{"compound": "anatase titanium(IV) oxide", "system": "Cr_Ti, charge 0, spin 1, about C2v symmetry, nucleus: Cr with 6 O at 1.77 to 2.06 Å, part of the defect and with the most spin", "method": "DD-PBE0 on HSE06 geometries", "remark": "transition-metal guests' couplings missed their lab check; the orbital term is left out, and may be large", "⁵³Cr isotropic HFCC a_iso [MHz]": 29.2, "chromium-53 anisotropic hyperfine coupling T (A∥ = a_iso + 2T) [MHz]": -13.0}
{"compound": "zinc-blende gallium monophosphide", "space_group": "F-43m", "system": "Cr_Ga, charge -2, spin 5/2, about Td symmetry, nucleus: Cr with 4 P at 2.40 Å, part of the defect and with the most spin", "method": "HSE", "remark": "transition-metal guests' couplings missed their lab check; the orbital term is left out, and may be large", "⁵³Cr isotropic HFCC a_iso [MHz]": 15.0, "chromium-53 anisotropic hyperfine coupling T (A∥ = a_iso + 2T) [MHz]": 0.00}
{"compound": "diamond-cubic Ge", "space_group": "Fd-3m", "system": "Cr on Ge's site, at the measured lattice, charge 0, spin 1, about Td symmetry, nucleus: Cr with 4 Ge at 2.47 to 2.48 Å, part of the defect and with the most spin", "method": "r²SCAN on HSE06 geometries", "remark": "transition-metal guests' couplings missed their lab check; may be spin-contaminated; the orbital term is left out, and may be large; in a test radical the isotropic part was over 25% off the all-electron value", "⁵³Cr isotropic HFCC a_iso [MHz]": -10.1, "chromium-53 anisotropic hyperfine coupling T (A∥ = a_iso + 2T) [MHz]": 0.00}
{"compound": "HfZrO4", "space_group": "Pc", "system": "Cr on Hf's site, polar orthorhombic phase, Hf and Zr in alternate (001) planes, charge -2, spin 2, about C1 symmetry, nucleus: Cr with 5 O at 2.05 to 2.28 Å, part of the defect and with the most spin", "method": "PBEsol on HSE06 geometries", "remark": "transition-metal guests' couplings missed their lab check; the orbital term is left out, and may be large", "⁵³Cr isotropic HFCC a_iso [MHz]": 20.4, "chromium-53 anisotropic hyperfine coupling T (A∥ = a_iso + 2T) [MHz]": -5.53}
{"compound": "wurtzite gallium mononitride", "space_group": "P6₃mc", "system": "Cr_Ga, charge -1, spin 2, about C3v symmetry, nucleus: Cr with 4 N at 2.02 to 2.10 Å, part of the defect and with the most spin", "method": "PBEsol on HSE06 geometries", "remark": "transition-metal guests' couplings missed their lab check; the orbital term is left out, and may be large", "⁵³Cr isotropic HFCC a_iso [MHz]": 17.9, "chromium-53 anisotropic hyperfine coupling T (A∥ = a_iso + 2T) [MHz]": 5.61}